DFT results

B3LYP-D4/C-PCM with 12 explicit outer waters gives [Cr(H2O)6]³⁺(aq) (S = 3/2 state in an octahedral environment) a mean bond length from Cr to water of 2.000 Å, a mean number of hydrogen bonds donated to the outer waters of 12 and a mean number of hydrogen bonds accepted from the outer waters of 2.3.